Computed values

Mn2In3 (P4/m) / r2SCAN meta-GGA (remark: not the ground state) / cell volume per atom 20.3 Å³ per atom
(100)-oriented Rh2O3(II)-type Fe2O3 surface (Pbcn), film thickness 3.4 Å / DFT (PBEsol) (remark: doubtful) / surface formation energy 1.05 J/m^2; vs measured: Fe2O3 (R-3c): mean surface energy = 1.357 J/m²
(100)-oriented Sc2In2GaN5 surface (C2/m), film thickness 9.2 Å / PET-OMat-S+D3(BJ) (machine-learned potential) / surface formation energy 2.77 J/m^2
(11-20)-oriented AlGeP surface (P3m1), film thickness 9.8 Å / r2SCAN meta-GGA / surface formation energy 1.08 J/m^2
(10-10)-oriented Mg3Rh2NiIn3 surface (P-62m), film thickness 6.5 Å / r2SCAN meta-GGA / density of states within about 0.2 eV of the Fermi energy 0.470 states/eV per atom
PtNi4 (I4/m), neutral platinum monovacancy, simulation box of 30 atoms / HSE06 hybrid DFT (remark: doubtful: the cells may be in different spin or electronic states, so their differences needn't come from the stated change) / density of states within about 0.4 eV of the Fermi energy 0.316 states/eV per atom / spin polarisation in the vicinity of the Fermi level -35.91 % / net spin magnetic moment per cell 23.77 μ_B / largest local spin magnetic moment μ_spin 1.111 μ_B
(110)-oriented La2RhSn4 surface (Amm2), film thickness 6.5 Å / optB88-vdW / E_vac − EF 3.80 eV
Ba6O5F (C2/m), selenium substitutional on oxygen (site 2 of 3), sublattice concentration 1/15 / r2SCAN meta-GGA / density of states within about 0.4 eV of the Fermi energy 0.193 states/eV per atom
Cu6Zn6In (C2/m), neutral indium-on-copper antisite defect (site 2 of 2), simulation box of 26 atoms / r2SCAN meta-GGA / density of states within about 0.4 eV of the Fermi energy 0.203 states/eV per atom
ZrS2I2 (C2/m) / r²SCAN+D3(BJ) / conduction-band effective mass 1.57 m₀
Ti2FePtSb2 (I-42d) / r2SCAN meta-GGA (remark: doubtful) / conduction-band effective mass 0.68 m₀
(001)-oriented Rb2K2OBr2 surface (I4/mmm), film thickness 8.6 Å / DFT (PBEsol) / E_vac − E_VBM 2.62 eV